First-principles data

Task: estimate the HSE06 result for the potassium sodium thallium bromide KNa₂TlBr₄ (P2/m).
Answer: calculated Eg 4.3 eV

Q: What does r2SCAN give for Lu6P3TeSe2 (C2/m)?
A: The density of states N(E) averaged over approximately EF ± 0.4 eV is 0.302 states/eV per atom.

Q: What does r2SCAN+rVV10 give for intermetallic TiPtAuZn (I4̄m2)?
A: The calculated Eg is 0.0 eV.

Q: What does PET-OMat-S (machine-learned potential) give for CdHgZn₂Te₂Se₂ (Cm)?
A: The ΔEf is -0.4 eV/atom.

Q: What does HSE06 give for the titanium silicide Ti₂Si (I4/mcm) (remark: doubtful: it includes the strain energy of another functional's geometry)?
A: The ΔEf is -0.7 eV/atom.

Task: estimate the PBEsol result for intermetallic TaNi₂Cu (Pmmm).
Answer: softest optical mode frequency at q = 0 (negative if unstable) 109.5 cm⁻¹

Task: estimate the PBEsol result for intermetallic WMoRu₂ (Pmmm).
Answer: transverse acoustic velocity vT in polycrystalline form 3.132 km s⁻¹ and Debye temperature ΘD from the average sound velocity 428.2 K

Q: What does LDA give for Mg3Sc2Os (P4/mmm)?
A: The density of states N(E) averaged over approximately EF ± 0.2 eV is 0.419 states/eV per atom.